Simulation summary

r2SCAN+rVV10 run on FeS6F2 (P-1) finished: bulk over shear modulus = 1.71, longitudinal sound speed = 3.78 km/s, transverse sound speed = 2.17 km/s, mean sound speed = 2.41 km/s, Debye temperature = 271 K, minimum lattice thermal conductivity = 0.65 W/(m K)
DFT (r2SCAN) run on MgBa2O3 (C2/c) finished: bulk over shear modulus = 2.16, longitudinal sound speed = 4.81 km/s, transverse sound speed = 2.58 km/s, mean sound speed = 2.88 km/s, Debye temperature = 329 K, minimum lattice thermal conductivity = 0.82 W/(m K)
DFT (r2SCAN) run on CoUB4 (Pbam) (remark: metallic, and in good metals electrons carry most of the heat) finished: bulk over shear modulus = 1.16, longitudinal sound speed = 6.90 km/s, transverse sound speed = 4.37 km/s, mean sound speed = 4.81 km/s, Debye temperature = 673 K, minimum lattice thermal conductivity = 1.9 W/(m K)
DFT (r2SCAN) run on W5Nb2Ta5 (C2/m) (remark: metallic, and in good metals electrons carry most of the heat) finished: bulk over shear modulus = 3.57, longitudinal sound speed = 4.50 km/s, transverse sound speed = 2.04 km/s, mean sound speed = 2.29 km/s, Debye temperature = 266 K, minimum lattice thermal conductivity = 0.72 W/(m K)
r2SCAN+rVV10 run on AuLa3Te2 (C2/m) (remark: metallic, and in good metals electrons carry most of the heat) finished: bulk over shear modulus = 2.86, longitudinal sound speed = 3.40 km/s, transverse sound speed = 1.66 km/s, mean sound speed = 1.87 km/s, Debye temperature = 174 K, minimum lattice thermal conductivity = 0.37 W/(m K)
DFT (r2SCAN) run on ReNa4N3 (Cc) finished: bulk over shear modulus = 2.40, longitudinal sound speed = 4.16 km/s, transverse sound speed = 2.15 km/s, mean sound speed = 2.41 km/s, Debye temperature = 283 K, minimum lattice thermal conductivity = 0.73 W/(m K)
DFT (r2SCAN) run on Ti5Si (Cmmm) (remark: metallic, and in good metals electrons carry most of the heat) finished: bulk over shear modulus = 2.05, longitudinal sound speed = 6.63 km/s, transverse sound speed = 3.61 km/s, mean sound speed = 4.02 km/s, Debye temperature = 473 K, minimum lattice thermal conductivity = 1.2 W/(m K)
r2SCAN+rVV10 run on CrO3 (Ama2) finished: bulk over shear modulus = 2.27, longitudinal sound speed = 3.46 km/s, transverse sound speed = 1.82 km/s, mean sound speed = 2.04 km/s, Debye temperature = 254 K, minimum lattice thermal conductivity = 0.69 W/(m K)